Computed values

CB electrons in trigonal YAlTeO6 [P-31c] was studied in r2SCAN + SOC, where its Seebeck coefficient α for a doping density of 1e+18/cm³ at 300 K equals -425 μV K⁻¹, its Seebeck coefficient α for a doping density of 1e+19/cm³ at 300 K equals -232 μV K⁻¹, its Seebeck coefficient α for a doping density of 1e+20/cm³ at 300 K equals -84 μV K⁻¹ and its Seebeck coefficient α for a doping density of 1e+21/cm³ at 300 K equals -63 μV K⁻¹. Within r2SCAN + SOC, CB electrons in cubic ordered Hg0.25Zn0.75S [P-43m] is found to have a Seebeck coefficient α for a doping density of 1e+18/cm³ at 600 K of -355 μV K⁻¹, a Seebeck coefficient α for a doping density of 1e+19/cm³ at 600 K of -172 μV K⁻¹ and a Seebeck coefficient α for a doping density of 1e+20/cm³ at 600 K of -54 μV K⁻¹. Within r2SCAN, orthorhombic ZnBeSe2 [Pmn2_1] (remark: signs depend on the cell's orientation) is found to have a r42^ion of 0.23 pm/V, a r23^ion of 0.22 pm/V, a r13^ion of -0.27 pm/V, a r51^ion of -0.28 pm/V and a r33^ion of -0.04 pm/V. The Ru(3d) photoemission peak of FeSi-type ruthenium monosilicide (reference: ruthenium, in space group 194) was studied in r2SCAN, where its binding energy E_B (E_VBM = 0) equals 279.92 eV, its XPS binding energy shift equals -0.08 eV, its ΔBE (initial-state contribution) equals -0.44 eV and its relaxation contribution to the binding energy shift equals 0.36 eV. Hole transport in triclinic SrBi6V4O20 [P-1] was studied in r2SCAN + SOC, where its Seebeck coefficient α for a doping density of 1e+18/cm³ at 300 K equals 687 μV K⁻¹, its Seebeck coefficient α for a doping density of 1e+19/cm³ at 300 K equals 488 μV K⁻¹, its Seebeck coefficient α for a doping density of 1e+20/cm³ at 300 K equals 290 μV K⁻¹ and its Seebeck coefficient α for a doping density of 1e+21/cm³ at 300 K equals 86 μV K⁻¹. scottyite (BaCu2Si2O7) was studied in r2SCAN (remark: without LO-TO splitting), where its highest optical phonon frequency at Γ equals 1017 cm^-1. Within r2SCAN+U and HSE06, monoclinic vanadium(II) phosphate [P2_1/c] is found to have a vibrational frequency with the highest IR intensity of 1055 cm^-1, an intensity of the strongest IR band of 2303 km/mol, an infrared intensity sum of 8277 km/mol and an ω_LO,max of 1171 cm^-1. Within r2SCAN+U and HSE06, monoclinic Y2ZnMnO6 [P2_1/c] is found to have an ω_LO,max of 693 cm^-1.